DFT results

4H-SiC (P63mc), S on C's site next to interstitial N, on the hexagonal site of C, net spin 1 μB at charge 0 and 0 μB at charge -1, in a metastable form at charge 0 by DD-r2SCAN (remark: one charge is never the lowest (negative U); such barriers missed their lab check, and real ones can be far lower) -> E_b,n (classical, CC diagram, q = 0 before capture) 0.46 eV, electron capture barrier from Marcus theory (initial charge state 0) 0.60 eV, Marcus hole-capture barrier, q = -1 0.41 eV